Simulation summary

DFT (LDA) run on Ag3Cu3Sn2 (No. 25) finished: density of states within about 0.2 eV of the Fermi level = 0.265 states/eV per atom
PET-OMAD-S (machine-learned potential) run on Zr5CN4 (No. 166) finished: lowest optical phonon at the zone centre (negative if imaginary) = 104.9 cm⁻¹
MS2 run on Sc2LaAlO6 (No. 146) (remark: doubtful) finished: mean electron effective mass = 4.65 m_e
DFT (PBEsol) run on ordered HgS0.75Te0.25 (No. 156) (remark: doubtful) finished: formation energy = -0.1 eV/atom